Calculations on the gas-phase ion-pair formation e⁻ + Ir(MeCp)(CO) → Ir(MeCp)⁻ + CO⁺ + e⁻ with ωB97M-V//ωB97X-D3(BJ) (remark: not checked against measurements; a ground state's spin is unsure) yield a thermodynamic threshold energy at 0 K of 15.96 eV.